Computed values

At the r2SCAN meta-GGA level, rhombohedral Cr3N2 (R-3c, No. 167) shows an electronic DOS in a window of about ±0.2 eV centered on the Fermi energy of 0.928 states/eV per atom, a Voigt–Reuss–Hill shear modulus of 155.1 GPa, a VRH-averaged elastic modulus E of 401.7 GPa, a C11 of 526.0 GPa, a C12 of 174.8 GPa and a C13 of 256.3 GPa. According to DFT (PBEsol), tetragonal KLaHf2O6 (P4/mmm, No. 123) has a bulk modulus B of 179 GPa. According to MACE-MPA-0 (machine-learned potential), orthorhombic Zr3Pt3Al2Ga (Amm2, No. 38) has a formation enthalpy of -1.03 eV atom⁻¹. At the DFT-LDA level, Co3GeSi (Cmcm) (no spin) (remark: doubtful: it includes the strain energy of another functional's geometry) shows a relative energy (reference: run with ferromagnetic initial moments) of 2.24 meV per Co atom.